Computed values

Q: What does LDA give for a neutral P self-interstitial in monoclinic ordered AlP0.8Sb0.2 (Cm) (30-atom supercell, referenced to the pure elements) (remark: doubtful: it includes the strain energy of another functional's geometry)?
A: The formation energy is 2.48 eV.

Q: What does PBEsol give for Sc2CSe (R3m)?
A: The volume is 20.5 Å³/atom.

Q: What does PBEsol give for the (11-20) face of trigonal Ge3Si2C (P3m1) (d_slab = 5.5 Å)?
A: The work function is 4.58 eV.

Q: What does PBEsol give for the (1 1 0) face of tetragonal SrAuAs (I41md) (d_slab = 7.7 Å)?
A: The surface energy is 0.66 J/m2.

Q: What does MACE-MPA-0 (machine-learned potential) give for monoclinic Ba2Sr6Ca (C2/m) (remark: without LO-TO splitting)?
A: The highest zone-center phonon is 107 cm-1.

Task: estimate the HSEsol result for the (010) surface of La6NO5 (C2/m) (5.4 Å film).
Answer: work function 2.62 eV

Q: What does PBEsol give for a thin (100)-oriented layer of V6Mo (roughly 9 Å in thickness, a {332} face of the cubic parent, outermost vanadium substituted with titanium)?
A: The density of states within about 0.2 eV of the Fermi level is 1.607 states/eV per atom.

Q: What does r²SCAN+SOC give for the (10-10) face of rhombohedral HfTa2Nb2 (R-3m) (d_slab = 10.9 Å) (remark: doubtful: it includes the strain energy of another functional's geometry)?
A: The surface energy is 2.50 J/m2.

Task: estimate the PBEsol result for the (1 1 0) face of tetragonal Nb5Mo4Co (P4/mmm) (d_slab = 6.8 Å).
Answer: work function 4.67 eV

Q: What does r2SCAN give for Te incorporated on the As sublattice (site 2 of 2) in tetragonal ordered InAs0.75Sb0.25 (P-4m2) (1/12 substitution) (remark: doubtful)?
A: The substitution energy is 0.10 eV.

Q: What does mBEEF give for monoclinic CsRbAg6S4 (C2/m)?
A: The hole mass (harmonic mean over directions) is 0.711 m_e.

Task: estimate the LDA result for the (11-20) surface of Ba2NiCu (R3m) (6.4 Å film).
Answer: density of states within about 0.2 eV of the Fermi level 0.633 states/eV per atom